the reaction CHCHCHCHC* → CCHCHCHC* + H* on Co(0001) by harmonic transition-state theory on RPBE//rev-vdW-DF2 -> log10 of the forward rate constant in s⁻¹ (200 °C) 11.5, log10 of the forward rate constant in s⁻¹ (300 °C) 11.9, log10 of the forward rate constant in s⁻¹ (400 °C) 12.2, log10 of the backward rate constant in s⁻¹ (300 °C, per site at unit coverages) 5.6
Ba-substituted m-phase HfO2 (P21/c) with a Ba cation fraction of 3.12% and a compensating O-vacancy fraction of 1.56%, clamped to the polar phase's (001) plane at +1% biaxial strain, in its own lowest orientation, one quasi-random Hf31BaO63 cell by r2SCAN+rVV10 -> density 9.996 g/cm³, effective polar phonon frequency 328 cm-1
gas-phase dissociative electron attachment e⁻ + HfCp2F → HfCp2 + F⁻ by r2SCAN-D4//ωB97X-D3(BJ) (remark: not checked against measurements; a ground state's spin is unsure) -> thermochemical threshold energy at 0 K 3.55 eV
the reaction N2* → 2 N* on Al/Rh-terminated RhAl(110) by rev-vdW-DF2 (remark: this method missed its lab check; a much lower path may exist) -> activation barrier from the adsorbed reactant 3.14 eV, energy of the transition state relative to the gas-phase reactant 2.59 eV